Computed values

Iridium on the cobalt site (Ir_Co) (11-fold site) in Ga4Co3 (R-3m, No. 166) (1 in 12) was studied in r2SCAN meta-GGA, where its mean density of states in a window of roughly ±0.4 eV centred on E_F equals 0.667 states/eV per atom.
Within r2SCAN+rVV10, Ni2TiZrGe2 (R3m, No. 160) is found to have an electron effective mass of 0.82 m₀.
Within r2SCAN meta-GGA, magnesium on the titanium site (Mg_Ti) (site 1 of 3) in Pt4Ti3ZrSi4 (Pm, No. 6) (1 in 6) is found to have a unit cell dimension a of 6.414 Å, a b lattice parameter of 3.861 Å, a c of 7.419 Å, an average of the 15 shortest interatomic distances from the doping site of 2.991 Å and a volume change per atom of 0.932 %.
Within vdW-DF3-opt1, a sheet of InAlTe3 (R3m) (1 layer) is found to have a mean density of states in a window of roughly ±0.2 eV centred on E_F of 0.349 states/eV per atom.
Within SevenNet-l3i5 (machine-learned potential), the (100) facet of NiYb2BaO5 (Immm, No. 71) (7.4 Å film) is found to have a surface energy of 1.01 J/m2.
A neutral H interstitial in Hf6CN (P-31c) (32-atom cell) was studied in HSE06 hybrid DFT, where its mean density of states in a window of roughly ±0.4 eV centred on E_F equals 0.458 states/eV per atom.
Within r2SCAN+D3(BJ)-ATM, platinum on the indium site (Pt_In) in cadmium indate (CdIn2O4) (I4_1/amd, No. 141) (1 in 8) (remark: doubtful) is found to have a total spin magnetic moment of the cell of 0.222 μ_B and a maximum spin magnetic moment on a single atom of 0.093 μ_B.
A neutral F interstitial in CoPbO6At (P312) (27-atom cell) was studied in r2SCAN meta-GGA, where its total spin magnetic moment of the cell equals 1 μ_B and its maximum spin magnetic moment on a single atom equals 0.258 μ_B.
Within DFT (PBEsol), the (010) surface of CaYCuTe3 (P21/m) (4.2 Å film) is found to have an E_vac − E_VBM of 5.10 eV.
Within r2SCAN meta-GGA, tantalum on the tungsten site (Ta_W) in Zn6W (Fm-3m, No. 225) (1 in 4) is found to have a substitution energy E_sub of 0.22 eV.
Within AK13, graphite (C) (P63/mmc) (remark: doubtful) is found to have an extinction coefficient k at 193 nm of 0.573.
The (110) surface of KTaN2 (I-42d) (4.1 Å film) was studied in r2SCAN meta-GGA, where its surface energy equals 1.78 J/m2.
TmH3 (P63/mmc) was studied in HSE06 hybrid DFT, where its mean density of states in a window of roughly ±0.4 eV centred on E_F equals 0.013 states/eV per atom and its maximum spin magnetic moment on a single atom equals 1.954 μ_B.
Within DFT (PBEsol), iridium on the magnesium site (Ir_Mg) in wolframite-type magnesium molybdate (1 in 4) (remark: doubtful: the moment doesn't fit the electron count, so bands are partly filled on this k-mesh) is found to have a total spin magnetic moment of the cell of 0.780 μ_B and a maximum spin magnetic moment on a single atom of 0.106 μ_B.
Mn2FePdNi2 (P4mm) was studied in SevenNet-l3i5 (machine-learned potential), where its volume per atom equals 13.2 Å3/atom.
Within DFT (PBEsol), neutral antisite platinum on the tantalum sublattice (Pt_Ta) in PtTa (P4/nmm, No. 129) (32-atom cell, Pt-rich) is found to have a formation enthalpy of 0.14 eV.